gas-phase dissociation Sc(NEtMe)2(OH) → Sc(NEtMe)2 + OH | ωB97M-V//ωB97X-D3(BJ) (remark: not checked against measurements) | energy required to break the bond at T = 0 K 5.58 eV
the gas-phase dissociation MoCl5(py) → MoCl4(py) + Cl, py: pyridine | PBE0-D3(BJ)//ωB97X-D3(BJ) (remark: not checked against measurements) | energy required to break the bond at T = 0 K 1.85 eV